DFT results

formula & space group & system & theory & remark & result & experiment \\
\hline
PSCl₃ & R3m & - & r2SCAN+D4 & - & magnetization M 0.00 μ_B/atom & - \\
PaBr₄ & I4₁/amd & - & r²SCAN & - & magnetization M 0.00 μ_B/atom & - \\
Sm(OH)S·H2O & Cm & - & vdW-DF-cx & - & crystallographic density D_x 4.14 g/cc; decomposition energy (negative if stable) 39 meV/atom & - \\
HgPo & P3₁21 & - & r2SCAN+rVV10 & - & crystallographic density D_x 10.35 g/cc; cohesive energy (E_coh) 1.64 eV/atom & HgPo (halite type, Fm-3m): density 11.1 g/cm³ \\
Rb2CoS3 & C2/m & - & r²SCAN & - & crystallographic density D_x 3.06 g/cc; decomposition energy (negative if stable) 62 meV/atom; cohesive energy (E_coh) 3.38 eV/atom & - \\
Cu₂AlBS₄ & Pmn2₁ & - & DD-r2SCANH with spin-orbit coupling & - & E_g^dir − E_g (DD-r2SCANH) 0.11 eV & - \\
Ti5FeSb2 & I4/mcm & - & r²SCAN & - & maximum atomic magnetic moment μ_max 2.29 Bohr magnetons; μ_0M_s 0.21 T; absolute value of the spin polarization at E_F 17 % & - \\
Co₄Al₂O₉ & P-3c1 & - & r2SCAN+U & - & crystallographic density D_x 5.64 g/cc; decomposition energy (negative if stable) 46 meV/atom & - \\
Be₂TcN₃ & Cm & no spin & r²SCAN & - & cell volume per atom 8.8 Å³/atom & - \\
Ba₂CdP₂ & Cmc2₁ & - & r2SCAN+rVV10 & - & calculated lowest direct bandgap 1.04 eV & - \\
Ba₂CaC₆O₆N₆ & R-3 & - & r²SCAN & - & heat of formation -1.38 eV/atom & - \\
PrAg₄Zn & P6₃mc & - & r²SCAN & 4f moments left out & magnetization M 0.00 μ_B/atom & - \\
Mg₂Al₂SbN₅ & P2₁ & - & r²SCAN & - & magnetization M 0.00 μ_B/atom & - \\
Mg₃Bi₂ & Pn-3m & no spin & r2SCAN+rVV10 & - & heat of formation -0.19 eV/atom & Mg3Bi2 (P-3m1): formation enthalpy -0.317 eV/atom \\
ErPdB₄ & I4/mmm & - & r²SCAN & 4f moments left out & magnetization M 0.00 μ_B/atom & - \\
MgCo₄Sn & F-43m & - & GGA-PBEsol & - & heat of formation 0.03 eV/atom & - \\
Eu2BrF3 & P-3m1 & - & r2SCAN+rVV10 & the magnetic order is undecided & maximum atomic magnetic moment μ_max 6.74 Bohr magnetons; μ_0M_s 1.52 T; energy advantage of parallel spin alignment over the best alternative arrangement 0.0 meV per magnetic atom & - \\
Ag3TeBr & R3 & - & HSE & - & calculated lowest direct bandgap 1.72 eV & - \\
K2Y2ZnO5 & P3m1 & - & HSE & - & cell volume per atom 15.2 Å³/atom & - \\
Sr₂RhTaO₆ & I4/m & - & HSE & - & calculated band gap 3.03 eV & - \\
CsRbSe & P4₁ & - & r2SCAN+rVV10 & - & heat of formation -1.20 eV/atom & - \\
La₄Al₅Si₃H₄ & Pmm2 & ion: H, by: vacancy & the learned potential PET-MAD (on structures that it relaxed and DFT didn't) & - & H vacancy migration barrier from a machine-learned potential 0.40 eV; H vacancy migration barrier for 3D diffusion (machine-learning potential) 1.47 eV & - \\
Li₂CrSiO₄ & P-42c & - & r2SCAN+U & - & calculated band gap 2.92 eV & - \\
Nb₃SiTe₆ & Pc & - & r2SCAN+rVV10 & - & crystallographic density D_x 6.77 g/cc; decomposition energy (negative if stable) 1 meV/atom; cohesive energy (E_coh) 4.58 eV/atom; electronic density of states at the Fermi level N(E_F) 0.36 per eV per atom & Nb3SiTe6 (phase not stated): density 6.991 g/cm³ (single crystal, orthorhombic, calculated from X-ray cell) \\